Q: What does PBEsol give for tetragonal ZrFeGa5 (#123)?
A: The power reflection coefficient at 589 nm is 48.58 %, the index of refraction n for 589 nm light is 4.053, the k (589 nm) is 2.449, the index of refraction n for 193 nm light is 1.286 and the k (193 nm) is 2.903.

Task: estimate the HSE06+BSE result for ilmenite-type zinc metastannate (+2.25% shear strain between [11-20] and [0001]).
Answer: power reflection coefficient at 589 nm 12.86 % and index of refraction n for 589 nm light 2.118

Q: What does BEEF-vdW give for tetragonal FePd2Pt5 (#139) (at 1.5 GPa)?
A: The power reflection coefficient at 589 nm is 73.68 %, the index of refraction n for 589 nm light is 2.249, the k (589 nm) is 4.861, the index of refraction n for 193 nm light is 1.282 and the k (193 nm) is 1.495.

Task: estimate the PBEsol result for CuAu-type NbIr (-1% uniaxial strain along [001]).
Answer: power reflection coefficient at 589 nm 55.40 %, index of refraction n for 193 nm light 1.196 and k (193 nm) 2.633

Task: estimate the HSE06+BSE result for tetragonal Ca3In2O6 (#139).
Answer: power reflection coefficient at 589 nm 12.71 % and index of refraction n for 589 nm light 2.108

Q: What does vdW-DF-cx give for B2 NiTi?
A: The power reflection coefficient at 589 nm is 37.15 %, the index of refraction n for 589 nm light is 3.388, the k (589 nm) is 1.520, the index of refraction n for 193 nm light is 1.119 and the k (193 nm) is 1.881.

Q: What does r2SCAN give for tetragonal HfZrNb2Ga2 (#107)?
A: The power reflection coefficient at 589 nm is 50.46 %, the index of refraction n for 589 nm light is 2.980, the k (589 nm) is 2.867, the index of refraction n for 193 nm light is 1.980 and the k (193 nm) is 1.995.

Q: What does r2SCAN give for PbS (I4/mmm)?
A: The power reflection coefficient at 589 nm is 42.25 %, the index of refraction n for 589 nm light is 4.536, the index of refraction n for 193 nm light is 0.848 and the k (193 nm) is 1.725.
As measured, PbS (Fm-3m) has a refractive index of 3.91 (average index, visible light).

Task: estimate the r2SCAN-L result for trigonal Cu7Si2 (#164).
Answer: power reflection coefficient at 589 nm 44.66 %, index of refraction n for 589 nm light 2.450, k (589 nm) 2.409, index of refraction n for 193 nm light 1.608 and k (193 nm) 2.026

Q: What does PBEsol give for hexagonal Mn4GaC2As (#187) (at 1.5 GPa)?
A: The power reflection coefficient at 589 nm is 51.73 %, the index of refraction n for 589 nm light is 3.663, the k (589 nm) is 2.934, the index of refraction n for 193 nm light is 1.494 and the k (193 nm) is 2.708.

Task: estimate the PBEsol result for tetragonal dinickel nitride (#136).
Answer: power reflection coefficient at 589 nm 58.98 %, index of refraction n for 589 nm light 3.123, k (589 nm) 3.668, index of refraction n for 193 nm light 1.478 and k (193 nm) 1.116

Task: estimate the PBEsol result for Sr3GeO (Pnma).
Answer: power reflection coefficient at 589 nm 45.15 %, index of refraction n for 589 nm light 3.614, k (589 nm) 2.251, index of refraction n for 193 nm light 1.126 and k (193 nm) 1.313